Computed values

PBEsol on HSE06 geometries gives interstitial C next to interstitial O in diamond cubic Si (Fd-3m) (charge +1, spin 1/2, about Cs symmetry, nucleus: Si with 4 Si at 2.33 to 2.36 Å, 5.15 Å from the atom with the most spin, mean of 2 alike) (remark: sensitive to the k-mesh; the isotropic part lacks core polarization) a ²⁹Si isotropic hyperfine coupling constant of -7.78 MHz and a silicon-29 dipolar hyperfine coupling constant (A∥ − A<sub>iso</sub>)/2 of -1.58 MHz.